| Compound | Case | Functional | Remark | Minimum segregation energy over all sites, relative to a substitutional site in bulk NiSi2 (negative if bound) [eV] |
|---|---|---|---|---|
| Mo on a Ni site at the Σ5 (310)[001] symmetric tilt grain boundary of CaF2-type NiSi2 | one solute atom per 0.92 nm² | PBEsol | not checked against measurements; the solute relaxes over 1 Å off that site | -0.98 |